Within PBEsol on rescaled r²SCAN geometries, (111) cleavage with Be replacing Rh atoms at the fracture plane in metallic rhodium (Fm-3m, cubic) (Γ_Be = 4.0 nm⁻² (1 per 4 primitive 2D cells), cell charge q = 0, cleaved between atomic planes spaced by 2.19 Å) (remark: the same calculation in r2SCAN missed its lab check; may be of another magnetic state) is found to have a change in relaxed ideal work of fracture per Be atom (energy at the new surface minus that in the bulk, negative if embrittling) of -0.11 eV and a relative shift of the relaxed separation work from the pure-crystal value of -1.5 %. Within r²SCAN+rVV10 on r²SCAN geometries, cleavage through a sheet of Be on Cu sites in the (111) plane of Cu (Fm-3m) (4.52 Be per nm² or 1 per 4 primitive cells of the plane, neutral cell, cut between atomic planes 2.06 Å apart) (remark: the same calculation in r2SCAN missed its lab check) is found to have a change in relaxed ideal work of fracture per Be atom (energy at the new surface minus that in the bulk, negative if embrittling) of 0.06 eV and a relative shift of the relaxed separation work from the pure-crystal value of 1.1 %. (10-10) cleavage with Be replacing Al atoms at the fracture plane in aluminium nitride (P6_3mc, hexagonal) (wurtzite, 1.62 Be atoms/nm² (1 per 4 primitive surface cells), charge-neutral supercell, cleaved across an interlayer spacing of 1.79 Å, both faces terminated by Al and N) was studied in PBEsol on rescaled r²SCAN geometries (remark: not checked against measurements; may depend on the slab's thickness), where its change in relaxed ideal work of fracture per Be atom (energy at the new surface minus that in the bulk, negative if embrittling) equals -1.97 eV, its relative shift of the relaxed separation work from the pure-crystal value equals -10.8 % and its relaxed W_sep (total for the two surfaces) equals 4.18 J/m2.